DFT results

r²SCAN gives a (100)-oriented tetragonal Sr₂NbO₄ surface (I4/mmm, #139) (6.0 Å film) a density of states within about 0.2 eV of the Fermi level of 0.380 states/eV per atom.
PBEsol+SOC predicts that a (100)-oriented tetragonal BaMnP surface (P4/nmm, #129) (3.8 Å film) has a density of states within about 0.2 eV of the Fermi level of 0.858 states/eV per atom, a largest spin moment on one atom of 2.330 μB and a largest orbital moment on one atom, in size of 0.018 μB.